{"compound": "electron-impact dissociative attachment of AlCl₂(OH₂) gas forming AlCl(OH₂) and Cl⁻", "method": "r²SCAN-D4//ωB97X-D3(BJ)", "remark": "not checked against measurements", "thermochemical threshold energy at 0 K [eV]": 0.28}
{"compound": "ion-pair channel e⁻ + CF₃CH₂CF₃(g) → CF₃CH₂⁺(g, rearranged) + CF₃⁻(g) + e⁻", "system": "parent molecule: 1,1,1,3,3,3-hexafluoropropane", "method": "CCSD(T)//ωB97X-D3(BJ)", "remark": "not checked against measurements", "thermochemical threshold energy at 0 K [eV]": 11.48}
{"compound": "gas-phase reaction e + MoO₂Cl₂(OH₂) → MoOCl₂(OH₂) + O⁺ + 2e", "method": "ωB97M-V//ωB97X-D3(BJ)", "remark": "not checked against measurements", "thermochemical threshold energy at 0 K [eV]": 19.09}
{"compound": "the gas-phase dissociative ionization e⁻ + SiHBr2I → SiHBr2 + I⁺ + 2 e⁻", "method": "B2GP-PLYP-D3(BJ)//ωB97X-D3(BJ)", "remark": "not checked against measurements", "thermochemical threshold energy at 0 K [eV]": 13.31}
{"compound": "the gas-phase ion-pair formation e⁻ + AsCl2(NHtBu) → AsCl2⁻ + NHtBu⁺ (rearranged) + e⁻", "method": "ωB97M-V//ωB97X-D3(BJ)", "remark": "not checked against measurements; a ground state's spin is unsure", "thermochemical threshold energy at 0 K [eV]": 5.96}
{"compound": "the gas-phase dissociative ionization e⁻ + WH2F3 → WHF3⁺ + H + 2 e⁻", "method": "r²SCAN-D4//ωB97X-D3(BJ)", "remark": "not checked against measurements", "thermochemical threshold energy at 0 K [eV]": 10.72}
{"compound": "the gas-phase dissociative electron attachment e⁻ + OMCTS → C8H23O4Si4 (SMILES [CH2][Si]1(C)O[Si](C)(C)O[Si](C)(C)O[Si](C)(C)O1) + H⁻", "system": "parent molecule: octamethylcyclotetrasiloxane", "method": "B2GP-PLYP-D3(BJ)//ωB97X-D3(BJ)", "remark": "not checked against measurements", "thermochemical threshold energy at 0 K [eV]": 3.74}
{"compound": "gas-phase reaction e + CrBr₂ → CrBr + Br⁺ + 2e", "method": "ωB97M-V//ωB97X-D3(BJ)", "remark": "not checked against measurements", "thermochemical threshold energy at 0 K [eV]": 14.80}
{"compound": "dissociative electron attachment to gas-phase C₂F₃ producing CF₂⁻ and CF", "system": "parent molecule: trifluorovinyl radical", "method": "CCSD(T)//ωB97X-D3(BJ)", "remark": "not checked against measurements", "thermochemical threshold energy at 0 K [eV]": 2.55}
{"compound": "reaction BrF₄(g) + e⁻ → BrF₃⁺(g) + F⁻(g) + e⁻", "method": "B2GP-PLYP-D3(BJ)//ωB97X-D3(BJ)", "remark": "not checked against measurements", "thermochemical threshold energy at 0 K [eV]": 9.76}
{"compound": "gas-phase dissociative electron attachment e⁻ + MgCpBr → MgBr⁻ + Cp", "method": "B2GP-PLYP-D3(BJ)//ωB97X-D3(BJ)", "remark": "not checked against measurements", "thermochemical threshold energy at 0 K [eV]": 2.03}
{"compound": "MoO₂F⁺ formation from gas-phase MoO₂F₂ (e⁻ + MoO₂F₂ → MoO₂F⁺ + F + 2e⁻)", "method": "CCSD(T)//ωB97X-D3(BJ)", "remark": "not checked against measurements; some of this molecule's thresholds have a large triples correction", "thermochemical threshold energy at 0 K [eV]": 15.11}
{"compound": "gas-phase dissociative electron attachment e⁻ + Ge(OMe)2 → Ge(OMe)⁻ + OCH3", "method": "CCSD(T)//ωB97X-D3(BJ)", "remark": "not checked against measurements", "thermochemical threshold energy at 0 K [eV]": 3.35}
{"compound": "the gas-phase dissociative electron attachment e⁻ + CF3CF2CH3 → C2F5 + CH3⁻", "system": "parent molecule: 1,1,1,2,2-pentafluoropropane", "method": "CCSD(T)//ωB97X-D3(BJ)", "remark": "not checked against measurements", "thermochemical threshold energy at 0 K [eV]": 4.21}
{"compound": "reaction PtOF(g) + e⁻ → PtO⁺(g) + F⁻(g) + e⁻", "method": "r²SCAN-D4//ωB97X-D3(BJ)", "remark": "not checked against measurements; a ground state's spin is unsure", "thermochemical threshold energy at 0 K [eV]": 10.69}
{"compound": "SiH(CO)⁺ formation from gas-phase SiH₂(CO) (e⁻ + SiH₂(CO) → SiH(CO)⁺ + H + 2e⁻)", "method": "CCSD(T)//ωB97X-D3(BJ)", "remark": "not checked against measurements", "thermochemical threshold energy at 0 K [eV]": 11.00}